Calculated properties

crystal; case; theory; remark; log10 of the equilibrium fractional coverage of the molecular (non-dissociated) precursor state at 250 °C, ignoring its reactions
hydroxylated m-HfO2(-111) (2.3 terminal OH/nm², 2.3 bridging OH/nm²); "bis(ethylcyclopentadienyl)ruthenium adsorbed on a full inhibitor layer of (dimethylamino)trimethylsilane (bound by SiMe3(NMe2) + H* → SiC3H9* + C2H7N; 3.1 per nm²), less one molecule per cell,, cell footprint 1.31 nm², gas pressure set to 10 Pa"; transition-state theory on r2SCAN+rVV10; "not checked against measurements; the reference layer relaxed to a lower form; with estimated vibrations"; -8.4